Calculated properties

Crystal	Symmetry	Case	Theory	Remark	Result
AgCO<sub>3</sub>	R-3c, rhombohedral	+3% biaxial strain in the (0001) plane, other dimensions held	SCAN	-	electronic DOS in a window of about ±0.2 eV centered on the Fermi energy 0.494 states/eV per atom
GaAlNAs	Pmm2, orthorhombic	-	PBEsol	-	electronic DOS in a window of about ±0.2 eV centered on the Fermi energy 0.169 states/eV per atom; mean carrier speed at the Fermi energy 4.762 10⁵ m/s
TaSn2S2Se4	Cm	-	rVV10	-	electronic DOS in a window of about ±0.2 eV centered on the Fermi energy 0.248 states/eV per atom; Voigt–Reuss–Hill shear modulus 15.27 GPa; VRH Young's modulus 39.59 GPa; isotropic Poisson ratio (VRH) 0.296
Hf<sub>3</sub>NbCN<sub>2</sub>	Imm2, orthorhombic	+1% uniaxial strain along [001], other dimensions held	PBEsol	-	electronic DOS in a window of about ±0.2 eV centered on the Fermi energy 0.428 states/eV per atom; strain energy per atom 1.674 meV per atom; uniaxial stress (tension positive) 4.412 GPa
Ti2CrAg	P4/mmm	on the lattice of Zr2CrAg	PBEsol	-	electronic DOS in a window of about ±0.2 eV centered on the Fermi energy 1.015 states/eV per atom; Voigt–Reuss–Hill shear modulus 19.00 GPa; VRH Young's modulus 49.85 GPa; C<sub>11</sub> 127.1 GPa; C<sub>12</sub> 22.05 GPa; C<sub>13</sub> 26.61 GPa
Ba<sub>2</sub>PtCu	R3m, rhombohedral	-1.5% biaxial strain in the (0001) plane	r2SCAN+SOC	-	electronic DOS in a window of about ±0.2 eV centered on the Fermi energy 0.889 states/eV per atom; mean carrier speed at the Fermi energy 3.067 10⁵ m/s; strain energy per atom 4.178 meV per atom; mean in-plane normal stress in the tension-positive convention -1.170 GPa
YCu<sub>2</sub>Sb	P6<sub>3</sub>/mmc, hexagonal	-	MS0	-	electronic DOS in a window of about ±0.2 eV centered on the Fermi energy 0.111 states/eV per atom
PtAu<sub>2</sub>AgIn<sub>2</sub>	R3m, rhombohedral	at 1.5 GPa	PBEsol	-	electronic DOS in a window of about ±0.2 eV centered on the Fermi energy 0.389 states/eV per atom
TiCuSiP	P4/nmm	on the lattice of ZrCuSiP	PBEsol	-	electronic DOS in a window of about ±0.2 eV centered on the Fermi energy 0.275 states/eV per atom
RuPtRhAl	F-43m	-	rVV10	doubtful: the average over energy may be far from the value at the Fermi level itself, and can even change the other way	electronic DOS in a window of about ±0.2 eV centered on the Fermi energy 1.558 states/eV per atom
molybdenum diselenide	P2<sub>1</sub>/m, monoclinic	-1.2% biaxial strain in the (001) plane	r2SCAN+D3(BJ)	doubtful: the average over energy may be far from the value at the Fermi level itself, and can even change the other way	electronic DOS in a window of about ±0.2 eV centered on the Fermi energy 0.167 states/eV per atom
Ir<sub>2</sub>NiSn	P4/mmm, tetragonal	-	HSE06	-	electronic DOS in a window of about ±0.2 eV centered on the Fermi energy 0.500 states/eV per atom; mean carrier speed at the Fermi energy 4.266 10⁵ m/s
FePd<sub>6</sub>Mn	P4/mmm, tetragonal	-	PBEsol	-	electronic DOS in a window of about ±0.2 eV centered on the Fermi energy 0.750 states/eV per atom; spin polarisation near the Fermi level -10.66 %; maximum local spin moment 3.816 μ_B; orbital moment m<sub>orb</sub> of the most strongly magnetic element 0.009 μ_B
FeIrNiGa	F-43m, cubic	-	PBEsol	-	electronic DOS in a window of about ±0.2 eV centered on the Fermi energy 1.052 states/eV per atom; mean carrier speed at the Fermi energy 2.264 10⁵ m/s; spin polarisation near the Fermi level -64.60 %; maximum local spin moment 2.910 μ_B
Ti<sub>2</sub>TaCu<sub>6</sub>	P6/mmm, hexagonal	at 3 GPa	vdW-DF-cx	-	electronic DOS in a window of about ±0.2 eV centered on the Fermi energy 0.487 states/eV per atom
Ru2NiAl	Fm-3m	+1% biaxial strain in the (001) plane	PBEsol	-	electronic DOS in a window of about ±0.2 eV centered on the Fermi energy 1.144 states/eV per atom; mean carrier speed at the Fermi energy 2.747 10⁵ m/s; strain energy per atom 1.689 meV per atom; mean in-plane normal stress in the tension-positive convention 2.231 GPa
VPd<sub>7</sub>	Fm-3m, cubic	-	PBEsol	-	electronic DOS in a window of about ±0.2 eV centered on the Fermi energy 1.445 states/eV per atom; spin polarisation near the Fermi level 28.32 %; Voigt–Reuss–Hill shear modulus 72.32 GPa; VRH Young's modulus 193.7 GPa; C<sub>11</sub> 255.3 GPa; C<sub>12</sub> 172.9 GPa
BaRhIrSn<sub>2</sub>	I-4m2, tetragonal	+2.4% biaxial strain in the (100) plane, other dimensions held	PBEsol	-	electronic DOS in a window of about ±0.2 eV centered on the Fermi energy 0.450 states/eV per atom; strain energy per atom 13.11 meV per atom; mean in-plane normal stress in the tension-positive convention 3.493 GPa
Ti2ZrCo3	P4/mmm	-	HSE06	-	electronic DOS in a window of about ±0.2 eV centered on the Fermi energy 0.566 states/eV per atom
RuPtAgAl	F-43m	-	WC	doubtful: the average over energy may be far from the value at the Fermi level itself, and can even change the other way	electronic DOS in a window of about ±0.2 eV centered on the Fermi energy 1.304 states/eV per atom
Nd2Cu2Cd	Immm	-	SCAN+rVV10	-	electronic DOS in a window of about ±0.2 eV centered on the Fermi energy 1.314 states/eV per atom; spin polarisation near the Fermi level 52.89 %; maximum local spin moment 2.937 μ_B
orthorhombic nickel germanide	Pnma, orthorhombic	+1% biaxial strain in the (001) plane	PBEsol	-	electronic DOS in a window of about ±0.2 eV centered on the Fermi energy 0.272 states/eV per atom; mean in-plane normal stress in the tension-positive convention 2.400 GPa
TiCo<sub>2</sub>Ni	I-4m2, tetragonal	-	PBEsol	-	electronic DOS in a window of about ±0.2 eV centered on the Fermi energy 0.910 states/eV per atom; mean carrier speed at the Fermi energy 2.389 10⁵ m/s; spin polarisation near the Fermi level -52.33 %; maximum local spin moment 1.148 μ_B; spin-orbit-induced magnetic anisotropy energy (positive for an easy axis) -0.024 meV per atom; K<sub>MCA</sub> (> 0 for an easy axis) -0.347 MJ/m³
Nb<sub>3</sub>Ru<sub>4</sub>In	R-3m, rhombohedral	-1.5% biaxial strain in the (0001) plane	rMS-RPBEl	-	electronic DOS in a window of about ±0.2 eV centered on the Fermi energy 1.016 states/eV per atom
CoNi<sub>4</sub>Ag<sub>3</sub>	P4mm, tetragonal	+3% biaxial strain in the (100) plane	v2-sregTM	-	electronic DOS in a window of about ±0.2 eV centered on the Fermi energy 0.917 states/eV per atom; spin polarisation near the Fermi level -63.12 %; maximum local spin moment 1.914 μ_B
TiWMoCo5	Amm2	-	r2SCAN	-	electronic DOS in a window of about ±0.2 eV centered on the Fermi energy 0.819 states/eV per atom; spin polarisation near the Fermi level -11.45 %; maximum local spin moment 1.613 μ_B
orthorhombic La2Cu2AlInGa4	Pmm2	-	HSE06	-	electronic DOS in a window of about ±0.2 eV centered on the Fermi energy 0.227 states/eV per atom
Ti<sub>3</sub>MoRu<sub>3</sub>Co	P4mm, tetragonal	+1% biaxial strain in the (100) plane	PBEsol	-	electronic DOS in a window of about ±0.2 eV centered on the Fermi energy 0.607 states/eV per atom; spin polarisation near the Fermi level -7.11 %; maximum local spin moment 1.257 μ_B; strain energy per atom 3.524 meV per atom; mean in-plane normal stress in the tension-positive convention 4.068 GPa
TiCoCu	I4mm, tetragonal	at 7.5 GPa	MS-B86bl	-	electronic DOS in a window of about ±0.2 eV centered on the Fermi energy 0.601 states/eV per atom; mean carrier speed at the Fermi energy 2.687 10⁵ m/s; spin polarisation near the Fermi level -45.59 %; maximum local spin moment 0.939 μ_B
LaCoPtSi<sub>2</sub>	P4/nmm, tetragonal	no spin	PBEsol	-	electronic DOS in a window of about ±0.2 eV centered on the Fermi energy 0.704 states/eV per atom; energy relative to the ferromagnetically initialized state 20.14 meV per Co atom
A15 Nb<sub>3</sub>Si	-	+2.4% biaxial strain in the (111) plane	r2SCAN	-	electronic DOS in a window of about ±0.2 eV centered on the Fermi energy 1.226 states/eV per atom; strain energy per atom 14.15 meV per atom; mean in-plane normal stress in the tension-positive convention 5.741 GPa
Ti<sub>2</sub>S<sub>3</sub>Te	P3m1, trigonal	at 2 GPa	LDA (VWN)	-	electronic DOS in a window of about ±0.2 eV centered on the Fermi energy 0.356 states/eV per atom